Within CCSD(T)//ωB97X-D3(BJ), the gas-phase dissociation TaH2Cl3 → TaHCl3 + H (remark: not checked against measurements) is found to have a ΔE_diss(0 K) of 2.57 eV. Within ωB97M-V//ωB97X-D3(BJ), the gas-phase dissociation InBr3(thf) → InBr2(thf) + Br (thf: tetrahydrofuran) (remark: not checked against measurements) is found to have a ΔE_diss(0 K) of 3.39 eV. Within CCSD(T)//ωB97X-D3(BJ), the dissociation of gaseous GeH₂(CO) into GeH₂ and CO (remark: not checked against measurements) is found to have a ΔE_diss(0 K) of 0.63 eV. the gas-phase dissociation SiCl(SH) → Si(SH) + Cl was studied in PBE0-D3(BJ)//ωB97X-D3(BJ) (remark: not checked against measurements), where its ΔE_diss(0 K) equals 4.29 eV. the gas-phase dissociation Ge(OMe)4 → Ge(OMe)3 + OCH3 was studied in r²SCAN-D4//ωB97X-D3(BJ) (remark: not checked against measurements), where its ΔE_diss(0 K) equals 3.52 eV. the dissociation of gaseous Mg(SiH₃)Cl into MgCl and SiH₃ was studied in B2GP-PLYP-D3(BJ)//ωB97X-D3(BJ) (remark: not checked against measurements), where its ΔE_diss(0 K) equals 2.47 eV. Within B2GP-PLYP-D3(BJ)//ωB97X-D3(BJ), the gas-phase dissociation Cu(allyl)2 → Cu(allyl) + allyl (remark: not checked against measurements) is found to have a ΔE_diss(0 K) of 1.44 eV. Within ωB97M-V//ωB97X-D3(BJ), the gas-phase dissociation InMe2(CF3) → InMe2 + CF3 (remark: not checked against measurements) is found to have a ΔE_diss(0 K) of 2.90 eV. Within B2GP-PLYP-D3(BJ)//ωB97X-D3(BJ), the gas-phase dissociation SnEtCl3 → SnEtCl2 + Cl (remark: not checked against measurements) is found to have a ΔE_diss(0 K) of 3.69 eV. Within B2GP-PLYP-D3(BJ)//ωB97X-D3(BJ), the gas-phase dissociation BMeBr → BMe + Br (remark: not checked against measurements) is found to have a ΔE_diss(0 K) of 3.35 eV. the reaction WH₂Cl₂(g) → WH₂Cl(g) + Cl(g) was studied in B2GP-PLYP-D3(BJ)//ωB97X-D3(BJ) (remark: not checked against measurements), where its ΔE_diss(0 K) equals 4.52 eV. the gas-phase dissociation RuCpCl(CO) → RuCp(CO) + Cl was studied in PBE0-D3(BJ)//ωB97X-D3(BJ) (remark: not checked against measurements), where its ΔE_diss(0 K) equals 4.03 eV. Within B2GP-PLYP-D3(BJ)//ωB97X-D3(BJ), the dissociation of gaseous BF(OH)₂ into BF(OH) and OH (remark: not checked against measurements) is found to have a ΔE_diss(0 K) of 6.28 eV. the gas-phase dissociation 4-ClC6H4NH2 → C6H6N (SMILES Nc1cc[c]cc1) + Cl (parent molecule: 4-chloroaniline) was studied in ωB97M-V//ωB97X-D3(BJ) (remark: not checked against measurements), where its ΔE_diss(0 K) equals 4.25 eV. the gas-phase dissociation MoCl4(OMe) → MoCl3(OMe) + Cl was studied in r²SCAN-D4//ωB97X-D3(BJ) (remark: not checked against measurements), where its ΔE_diss(0 K) equals 2.61 eV. the gas-phase dissociation CH2CHO → CHCHO + H (parent molecule: vinoxy radical) was studied in CCSD(T)//ωB97X-D3(BJ) (remark: not checked against measurements; a species has a lower, rearranged form), where its ΔE_diss(0 K) equals 4.68 eV.